DFT results

Compound	Space group	System	Theory	ΔE_sub [eV]
AlGa4N3P2	Cm	Si-for-N substitution (next to 3 Al and 1 Ga), 1 out of 9	r2SCAN	3.2